With Kwant, on bands from HSE06 with spin-orbit coupling, we obtain for ZnBe₂Te₃ in Cc, no. 9 (remark: or less, for an indirect gap, without phonons) a forward peak current density of the tunnel junction of -6 log₁₀ of A/cm². With Kwant, on bands from HSE06 with spin-orbit coupling, we obtain for Mg₂ZnS₃ in Cc, no. 9 (remark: or less) a forward peak current density of the tunnel junction of -6 log₁₀ of A/cm². Calculations on BiSb₃S₆ in P2₁/m, no. 11 (donors: 5, acceptors: 5, bias: 0.3) with Kwant, on bands from HSE06 with spin-orbit coupling (remark: or less) yield a forward peak current density of the tunnel junction of -6 log₁₀ of A/cm². Calculations on ilmenite-type MgGeO3 in R-3 with Kwant, on bands from HSE06 with spin-orbit coupling (remark: or less, for an indirect gap, without phonons) yield a forward peak current density of the tunnel junction of -6 log₁₀ of A/cm² and a tunneling current density at 0.3 V reverse bias of -6 log₁₀ of A/cm².